Simulation summary

With PBE0-D3(BJ)//ωB97X-D3(BJ), we obtain for gaseous Y(MeCp)2 (name: bis(methylcyclopentadienyl)yttrium) (remark: not checked against measurements) a VIE of 4.62 eV, an adiabatic IP of 4.58 eV, a vertical electron affinity (VEA) of 0.27 eV, an adiabatic electron affinity of 0.35 eV and an E(neutral) − E(anion) at the anion's equilibrium geometry of 0.37 eV.